DFT results

- FeSb2O6 (P42/mnm), (001) surface, ending in half a plane of FeO2 over SbO2: DFT-r2SCAN γ_surf 0.89 J m-2
- Sc₂RuInC (P4/mmm), (110)-oriented surface, a half-occupied layer of Sc termination above RuInC: DFT-r2SCAN γ_surf 1.85 J m-2
- CoNiSi₄ (P4/mmm), (100)-oriented surface, a half-occupied layer of NiSi₂ termination above CoSi₂: DFT-r2SCAN γ_surf 1.77 J m-2
- Ti₄N (Cmmm), (201)-oriented surface, Ti termination above Ti₂N: DFT-r2SCAN γ_surf 2.09 J m-2